First-principles data

Q: What does HSE06 on r²SCAN+rVV10 geometries give for Al0.75Sc0.25N (wurtzite), La content 2.08% of cation sites (fully relaxed, one Al35Sc12LaN48 SQS, uniform switching through the layered hexagonal (P6_3/mmc) structure)?
A: The calculated band gap (at the transition state) is 3.0 eV.

Q: What does PBEsol on rescaled r²SCAN geometries give for a self-supporting film (orientation (100), thickness 1.79 nm) of NiSi2 (nickel disilicide) [Fm-3m] (conduction along [011] at 300 K, 13 layers of atoms, each face ending in silicon) (remark: not checked against measurements)?
A: The ballistic conductance per width (Fermi level shifted by -0.2 eV) is 14.4 G₀/nm, the ballistic conductance per width (Fermi level shifted by -0.1 eV) is 14.8 G₀/nm, the ballistic conductance per width (Fermi level shifted by +0.1 eV) is 16.0 G₀/nm and the ballistic conductance per width (Fermi level shifted by +0.2 eV) is 16.0 G₀/nm.

Q: What does optB88-vdW//r²SCAN+rVV10 give for the reaction BuPO3H2* → BuPO3H2 at a full inhibitor layer of butylphosphonic acid (bound by BuPO3H2 + OH* → PC4H10O3* + H2O; 3.4 per nm²) on amorphous TiO2 with 4.1 OH per 100 Å² of surface (cell footprint 1.46 nm²) (remark: r2SCAN+rVV10 missed its lab check on layers' densities and losses; from a constrained structure, not a true saddle; one patch of a glass that a learned potential made)?
A: The activation barrier is 0.04 eV.

Q: What does PBE0-D3(BJ) give for the gas-phase reaction TiCl(OMe)3 → TiCl(OMe)2 + OMe (remark: not checked against measurements)?
A: The bond dissociation enthalpy at 298 K is 371.7 kJ/mol and the reaction entropy at 298 K and 1 bar is 183 J/(mol K).

Q: What does rev-vdW-DF2 give for the reaction CH2OH* → CH2* + OH* on Si-terminated tetragonal WSi2(112) (remark: this method missed its lab check)?
A: The activation barrier from the adsorbed reactant is 0.87 eV.

Task: estimate the CCSD(T)//ωB97X-D3(BJ) result for dissociative electron attachment to gas-phase GeH3(CF3) yielding GeH2(CF3)⁻ + H (remark: not checked against measurements).
Answer: thermochemical threshold energy at 0 K 1.19 eV

Q: What does vdW-DF2 give for AlCl3 adsorbed on bare Ru(0001) (coverage 0.99 per nm², intact) (remark: the same calculation in r2SCAN+rVV10 missed its lab check; at best metastable, as a reacted form is lower in r2SCAN+rVV10)?
A: The adsorption energy (against half a free Al2Cl6 molecule) is -1.04 eV.

Task: estimate the ωB97M-V/C-PCM//B3LYP-D4 result for the aqueous cleavage of the Si-N bond of Si(NH2)2-NH in the ring Si(NH2)2NH(SiH2NH) (a cluster model of silicon nitride) by HF with H3O⁺ (3 further explicit waters, etchant at 1 mol/L, its parts already together, associative path) (remark: this method missed its lab check; the change with temperature is unreliable; ωB97M-V's Si-N barriers are far below those from measured etch rates).
Answer: log10 of the Eyring rate per bond in s⁻¹ (80 °C, 1 mol/L of preassociated etchant) 10.1

Q: What does scalar-relativistic CCSD(T) give for an isolated pair of neutral B and Sc atoms (lowest electronic state found, head-on collision, by centre-of-mass energy) (remark: not checked against measurements)?
A: The distance of closest approach (at 1 eV) is 1.574 Å, the distance of closest approach (at 3 eV) is 1.408 Å, the distance of closest approach (at 10 eV) is 1.153 Å, the distance of closest approach (at 30 eV) is 0.932 Å, the distance of closest approach (at 100 eV) is 0.709 Å and the distance of closest approach (at 300 eV) is 0.4947 Å.

Task: estimate the HSE06 result for a Si dangling bond (backed by three O) near the interface of SiO2 on Si(111) (model 2) (1.2 Å into the amorphous SiO2 from interface 1) (remark: one site in one model; this method missed its lab check).
Answer: isotropic Si-29 hyperfine coupling of the atom with the most spin (charge state 0) -1261.8 MHz

Task: estimate the r²SCAN result for an O atom (bonded to 2 In, 1 Ga and 1 Zn; to 2 In and 1 Ga without the defect; 3.64 Å from the defect) at an O vacancy holding two H (charge +2; as one H on metal and a hydroxyl; the missing O was bonded to 2 Ga and 2 Zn; nearest metals Ga at 1.8 Å, Ga at 1.9 Å, Zn at 2.6 Å, Zn at 3.4 Å and Zn at 3.6 Å) in low-density a-InGaZnO4 model with ρ = 5.24 g·cm⁻³ (remark: not checked against measurements; a learned potential made the glass; includes a lasting rearrangement of the glass; without the cell's charged background, about 0.2 eV higher per unit of positive charge; with the core hole its sign may differ).
Answer: initial-state O 1s binding-energy shift (relative to its element's mean in the defect-free film) -0.31 eV and initial-state O 1s binding-energy shift (relative to the same atom without the defect) 0.19 eV

Task: estimate the HSE06 result for polar orthorhombic (Pca21) ZrO2 with Sc on 6.25% of the cation sites and F on 3.12% of the anion sites (stress-free, one quasi-random Zr30Sc2O62F2 cell) (remark: not checked against measurements).
Answer: Hill bulk modulus 203 GPa and Hill shear modulus 106 GPa

Q: What does DD-PBE0 on HSE06 geometries give for the vacancy-Ge pair (v_Ga–Ge_Ga) in GaN (gallium nitride) (charge 0, spin 1, about C1 symmetry, nucleus: Ga with 4 N at 1.92 to 1.95 Å, 1.92 Å from the atom with the most spin, the higher in isotropic coupling's size of 2 such) (remark: the isotropic part lacks core polarization)?
A: The isotropic ⁶⁹Ga hyperfine coupling a is -49.5 MHz and the axial ⁶⁹Ga hyperfine coupling b (A∥ = a + 2b) is 0.54 MHz.

Task: estimate the HSE06-D3(BJ)//r²SCAN+rVV10 result for the reaction C3H9OSi* + H* → C3H10OSi at a full inhibitor layer of chlorotrimethylsilane (bound by SiMe3Cl + H* → SiC3H9* + HCl; 2.5 per nm²) on amorphous HfO2 with 6.7 OH per 100 Å² of surface (cell footprint 1.19 nm²) (remark: r2SCAN+rVV10 missed its lab check on layers' densities and losses; one patch of a glass that a learned potential made).
Answer: activation barrier 0.80 eV, reaction energy (to the adsorbed products) 0.78 eV, reaction energy (to the separated products) 2.31 eV and desorption energy of the gaseous product 1.53 eV

Q: What does r²SCAN give for an O atom (bonded to 2 In and 2 Zn; 3.10 Å from the defect) at an O vacancy holding one H (charge +1; as H on metal; the missing O was bonded to 3 In; nearest metals In at 2.1 Å, In at 2.3 Å, In at 2.6 Å, In at 2.9 Å and In at 3.3 Å) in amorphous oxide with a metal composition of In:Ga:Zn = 5:1:6 (remark: such values missed their lab check; a learned potential made the glass)?
A: The quadrupole coupling C_Q of ¹⁷O is -1.27 MHz and the field-gradient asymmetry η is 0.46.

Task: estimate the r²SCAN result for a Ga atom (with a share of the trapped electrons; neighbours O at 1.93, 1.99, 2.01 and 2.08 Å; nearest metal Zn at 2.39 Å; 2.26 Å from the defect) at an O vacancy holding one H (charge -1; as H on metal; the missing O was bonded to 1 Ga and 3 Zn; nearest metals Zn at 1.4 Å, Zn at 1.9 Å, Zn at 2.0 Å, Ga at 2.3 Å and Zn at 3.3 Å) in a-Ga-Zn-O (cation ratio Ga:Zn = 1:5) (remark: such values missed their lab check; a learned potential made the glass; it may ionize in a larger cell; metals trap two of the electrons, and in HSE06 such forms are almost never as stable as charge +1).
Answer: quadrupole coupling C_Q of ⁷¹Ga -21.0 MHz and field-gradient asymmetry η 0.61

Q: What does LDA give for polar o-HfO2 with 3.12% of the cations replaced by Mg and 1.56% of the O sites left vacant as compensation (εxx = εyy = -2% referred to the polar phase's (111) plane, this phase's own lowest-energy orientation, one SQS realization, Hf31MgO63) (remark: not checked against measurements)?
A: The energy relative to the polar Pca21 film is 0.0 meV per formula unit.

Q: What does DD-RSH-CAM give for Cu at the Ge position (Cu_Ge) in orthorhombic germanium selenide (remark: may be too deep; less sure for a partly filled d or f shell; this method missed its lab check)?
A: The transition level above valence band (0/-1) is 0.05 eV and the transition level below conduction band (0/-1) is 1.25 eV.

Task: estimate the r²SCAN-D4/SMD//B3LYP-D4 with no outer waters result for the aqueous conversion of [Zn(CH2N5)2(H2O)4] (octahedral, singlet, ligand bound by 2 ring N) to [Zn(CH2N5)2(H2O)3] (trigonal bipyramidal, singlet, ligand bound by 2 ring N) (balanced by liquid water; ligand, in any protonation state: 5-aminotetrazolate) (remark: not checked against measurements).
Answer: standard Gibbs energy change at 25 °C -0.6 kJ/mol

Q: What does RPBE//r²SCAN+rVV10 give for the etch step *NbOCl + *Cl → NbOCl2(g) (the Nb is an adatom, and takes Cl from the terrace) on Nb(110) whose terrace holds 0.8 Cl atoms per nm² (simulation cell with a 1.23 nm² cross-section parallel to the surface) (remark: not checked against measurements; the saddle may be that of another motion)?
A: The activation barrier is 0.42 eV and the reverse barrier (from an intermediate) is 0.27 eV.

Q: What does HSE06 give for the vacancy-O pair (v_N–O_N) in AlN (aluminum nitride) (charge -1, spin 1/2, about Cs symmetry, nucleus: N with 4 Al at 1.86 to 1.91 Å, 3.46 Å from the atom with the most spin, mean of 2 alike)?
A: The principal ¹⁴N hyperfine value (smallest in size) is 20.8 MHz, the principal ¹⁴N hyperfine value (middle in size) is 20.9 MHz, the principal ¹⁴N hyperfine value (largest in size) is 28.1 MHz and the core-polarization part of the isotropic ¹⁴N hyperfine coupling is -1.97 MHz.

Q: What does ωB97M-V/SMD//B3LYP-D4 give for the Si–Si bond-breaking reaction between liquid water and an edge SiF2-Si unit of the H-saturated Si10 cage representing a silicon (100) facet (3 additional explicit water molecules, pure water, associative mechanism) (remark: this method missed its lab check)?
A: The Gibbs energy barrier at 25 °C (largest rise from the reactants or any minimum reached first) is 53.6 kJ/mol and the log10 of the Eyring rate per bond in s⁻¹ (25 °C, in pure water) is 3.4.

Q: What does PBEsol on r²SCAN+rVV10 geometries give for SrTiO3 (perovskite, 8 f.u. cell, 1 Ta in place of Ti, 1 N in place of O) (stress-free P1 cell, most stable ordering found, pseudocubic frame with a ≤ b ≤ c) (remark: not checked against measurements)?
A: The mean Born effective charge of Ta along a is 7.48 e, the mean Born effective charge of Ta along b is 7.45 e, the mean Born effective charge of Ta along c is 9.07 e, the mean Born effective charge of O along a is -3.26 e, the mean Born effective charge of O along b is -3.25 e and the mean Born effective charge of O along c is -3.06 e.

Q: What does r²SCAN give for a missing Os atom (v_Os) in OsSi (osmium monosilicide) [Pm-3m] (remark: this method missed its lab check on diffusion in compounds; uses lower magnetic states in which it wasn't relaxed)?
A: The migration barrier is 4.76 eV and the activation energy of diffusion, formation plus migration (stoichiometric crystal at 300 °C) is 5.64 eV.

Q: What does r²SCAN give for H-doped Σ5 (001) twist grain boundary in bcc Mo (one solute per 0.99 nm² of boundary area) (remark: not checked against measurements)?
A: The free-surface segregation energy from an interstitial site in bulk Mo (negative if bound) (solute left where the cleavage finds it) is -1.42 eV.

Task: estimate the PBEsol ΔSCF on r²SCAN+rVV10 geometries result for a C atom (in C4F6; bonded to 2 F and 2 C; one of 2 alike) of reacted octafluorocyclobutane (split into C4F6 (on Ti) and 2 × F (on Ti)) on bare TiN(100) surface (surface coverage 0.86 nm⁻²) (remark: its lab check passed, but had no case like this; other products may be lower).
Answer: core-level C 1s binding energy (from the Fermi level, calibrated to one measured line) 290.86 eV

Q: What does optB88-vdW//rev-vdW-DF2 give for adsorbed AlCl on the (111) surface of nickel (0.85 nm² of surface per periodic cell) (remark: not checked against measurements)?
A: The mean adsorption energy per adsorbate (negative if bound) (1.2 per nm²) is -2.91 eV, the mean adsorption energy per adsorbate (negative if bound) (3.5 per nm²) is -2.99 eV, the mean adsorption energy per adsorbate (negative if bound) (4.7 per nm²) is -3.00 eV, the mean adsorption energy per adsorbate (negative if bound) (5.9 per nm²) is -3.02 eV, the mean adsorption energy per adsorbate (negative if bound) (7.1 per nm²) is -3.03 eV and the mean adsorption energy per adsorbate (negative if bound) (8.3 per nm²) is -2.98 eV.

Task: estimate the ωB97M-V//ωB97X-D3(BJ) result for the Br⁻ + SiFClI dissociation channel of isolated SiFClBrI⁻ (remark: not checked against measurements).
Answer: dissociation energy at 0 K 1.91 eV

Task: estimate the transition-state theory on r²SCAN-D4//PBE0-D3(BJ) result for the gas-phase reaction Zr(iBu)4 → ZrH(iBu)3 + Me2C=CH2 (remark: not checked against measurements; the saddle lies below the separated products).
Answer: log10 of the high-pressure rate constant in s⁻¹ (200 °C) 2.5, log10 of the high-pressure rate constant in s⁻¹ (300 °C) 4.4 and log10 of the high-pressure rate constant in s⁻¹ (400 °C) 5.7

Q: What does LDA on r²SCAN geometries give for the CTB on (111) in CdTe (cadmium telluride) [F-43m] (rotational twin, n-type, carrier concentration 2×10^20 cm^-3) (remark: not checked against measurements)?
A: The fault energy is 8.0 mJ/m².

Task: estimate the optB88-vdW//r²SCAN+rVV10 result for WF6 adsorbed on methyl-terminated amorphous SiO2 with residual OH (2.8 Si-CH3 and 1.4 OH per nm²), a model of SiOCH (cell footprint 1.45 nm²) (remark: not checked against measurements; one patch of a glass that a learned potential made; the slab may have a lower form).
Answer: molecular adsorption energy (negative if bound) -0.62 eV

Q: What does r²SCAN give for a Zn atom (bonded to 4 O; 2.39 Å from the defect) at interstitial H (charge +1; as a hydroxyl; nearest metals Ga at 2.3 Å, Zn at 2.4 Å, Ga at 2.8 Å, In at 3.1 Å and Zn at 3.2 Å) in amorphous oxide with a metal composition of In:Ga:Zn = 4:2:3 (remark: such values missed their lab check; a learned potential made the glass)?
A: The quadrupole coupling C_Q of ⁶⁷Zn is 19.5 MHz and the field-gradient asymmetry η is 0.06.